HSE06 (partly with r2SCAN force constants) + T-matrix and Boltzmann transport predicts that P on N's site in β-Si3N4 (P63/m) (6h N site, neutral, P relaxed off the site, 1e20 defects/cm³) (remark: the same calculation in r2SCAN missed its lab check; this method makes the pure crystal's conductivity far too high) has an avg. phonon-defect scattering rate (ΔM only, f = 2 THz) of 0.051 ns⁻¹, an avg. phonon-defect scattering rate (ΔM only, f = 3 THz) of 0.46 ns⁻¹, an avg. phonon-defect scattering rate (ΔM only, f = 4 THz) of 1.2 ns⁻¹, an avg. phonon-defect scattering rate (ΔM only, f = 6 THz) of 25 ns⁻¹, an avg. phonon-defect scattering rate (ΔM only, f = 8 THz) of 36 ns⁻¹ and an avg. phonon-defect scattering rate (ΔM only, f = 12 THz) of 29 ns⁻¹.